Formula & Space group & System & Functional & Remark & Defect formation enthalpy ΔH$_{f}$ [eV] \\
\hline
CrV2WN4 & P-6m2 & neutral W-on-Cr antisite, 32-atom cell, from the pure elements & r2SCAN & - & 0.06 \\
Mo$_{6}$PtGa & Pm$\bar{3}$ & neutral platinum vacancy (VPt), 32 atoms per supercell, pure elements as reference & r2SCAN-L & doubtful: it includes the strain energy of another functional's geometry & 3.71 \\